reactant complex of the gas-phase protolysis WH2Cp2 + HI → WHCp2I + H2, calculated as a singlet; ωB97X-D3(BJ); entropy change from the isolated reactants at 298 K and 1 bar -132.3 J/(mol K); Hirshfeld fragment charge (first reactant) 0.11 e
the reactant complex of the gas-phase oxidative addition Pt(CH3)2 + NH3 → PtH(CH3)2(NH2), singlet; ωB97X-D3(BJ); entropy change from the isolated reactants at 298 K and 1 bar -135.3 J/(mol K); Hirshfeld fragment charge (first reactant) -0.21 e
the reactant complex of the gas-phase ligand exchange NbCl5 + SiH3N(CH3)2 → Nb(N(CH3)2)Cl4 + SiH3Cl, singlet; ωB97X-D3(BJ); entropy change from the isolated reactants at 298 K and 1 bar -195.1 J/(mol K); Hirshfeld fragment charge (first reactant) -0.11 e
intermediate of the gas-phase protolysis Ir(acac)(cod) + HI → Ir(cod)I + Hacac, singlet, whose only reacting bonds are the old Ir-O and the new Ir-I, off the path; Hacac: acetylacetone (enol), acac: acetylacetonate, cod: 1,5-cyclooctadiene; ωB97X-D3(BJ); entropy change from the isolated reactants at 298 K and 1 bar -155.4 J/(mol K); internuclear distance R(Ir–H) of the additional bond between the two reactant fragments 1.56 angstrom; Ir–H Mayer BO (additional inter-reactant bond) 0.84; Hirshfeld fragment charge (first reactant) 0.28 e
intermediate formed when RhCl3 undergoes gas-phase ligand exchange with Al(C2H5)3 to yield Rh(C2H5)Cl2 and Al(C2H5)2Cl, in the singlet state, with the new bonds and those yet to be cleaved; ωB97X-D3(BJ) (remark: a ground state's spin is unsure); entropy change from the isolated reactants at 298 K and 1 bar -219.9 J/(mol K)
product complex of the gas-phase protolysis CoCp2 + HI → CoCpI + CpH, multiplicity: doublet; ωB97X-D3(BJ); entropy change from the isolated reactants at 298 K and 1 bar -135.6 J/(mol K); Hirshfeld fragment charge (first reactant) 0.23 e; net spin population (α − β) on the first reactant moiety 0.99
the product complex of the gas-phase protolysis MoF6 + (CH3)2NNH2 → Mo(CH3N(CH3)NH)F5 + HF, singlet; ωB97X-D3(BJ); entropy change from the isolated reactants at 298 K and 1 bar -155.6 J/(mol K); Hirshfeld fragment charge (first reactant) -0.41 e
Mo(CO)5···C6H5OH reactant complex on the gas-phase reaction path to MoH(OC6H5)(CO)5, singlet; second reactant: a molecular model of a phenolic hydroxyl; surface modeled: an oxidised carbon mask, or a resist; ωB97X-D3(BJ); entropy change from the isolated reactants at 298 K and 1 bar -169.4 J/(mol K); r(Mo-C) for the shorter additional inter-reactant bond 2.65 angstrom; MBO(Mo–C) for the shorter additional inter-reactant bond 0.24; molybdenum–carbon interatomic distance (longer additional reactant–reactant bond) 2.76 angstrom; Mo–C Mayer bond order (longer extra bond linking the reactants) 0.18; Hirshfeld fragment charge (first reactant) -0.14 e